Calculated properties

formula & space group & case & theory & remark & result \\
\hline
L10 PtV & - & -2% strain applied along the [001] axis & optB88-vdW & - & density of states N(E) averaged over approximately EF ± 0.2 eV 0.767 states/eV per atom; ⟨vF⟩ 4.161 10⁵ m/s; strain-induced change in total energy 6.444 meV/atom; applied uniaxial stress (σ > 0 for tension) -6.736 GPa \\
ScZnGaGe & Pmmm & - & PBEsol & - & isotropic Poisson ratio (VRH) 0.297; polycrystalline longitudinal elastic wave velocity vl 4.733 km/s; speed of sound (shear waves, polycrystal) 2.543 km/s; Debye temperature derived from elastic moduli 332.9 K \\
CuYS2 & P2/m & - & PBEsol & - & theoretical Eg 0.88 eV \\
IrRuLa4 & Cmmm & - & r2SCAN & - & formation energy from the elements -0.49 eV/atom \\
Pt3CaB & P-6m2 & - & vdW-DF-C09 & - & formation energy from the elements -0.75 eV/atom \\
PdSnSb2 & Cmmm & - & PET-OMat-S (machine-learned potential) & without LO-TO splitting & top zone-centre optical mode 171 1/cm \\
AlZr2Sc & P4/mmm & - & r2SCAN & - & formation energy from the elements -0.29 eV/atom \\
AlBAs2 & P-4m2 & ε_biax = +1.5% in the (001) plane & PET-MAD-S 1.6 (machine-learned potential) & - & softest optical mode frequency at q = 0 (negative if unstable) 92.78 1/cm \\